Calculated properties

At the DFT (r2SCAN) level, Zr2TiPb2C2 [P-3m1] shows a volume of 18.0 Å³/atom.